crystal  space group  case  method  remark  result
KNaPdS2  Cmc21  (010) surface, 22.0 Å film  HISS  -  theoretical minimum direct band gap 2.241 eV
LiAcSbH  P3m1  neutral H monovacancy, 32-atom cell  DD-RSH-CAM  -  total spin magnetic moment of the cell 1 μB; highest spin moment of any atom 0.056 μB
ordered SrS$_{0.25}$Se$_{0.75}$  P2/c  neutral Sr monovacancy (next to 1 S and 5 Se), 32-atom cell  BEEF-vdW  doubtful: the moment doesn't fit the electron count, so bands are partly filled on this k-mesh  total spin magnetic moment of the cell 1.656 μB; highest spin moment of any atom 0.177 μB
NaScP$_2$S$_6$  Fdd2  substitutional Zr on the Sc site, 1 in 4  DFT (PBEsol)  -  substitution energy E$_{sub}$ 1.59 eV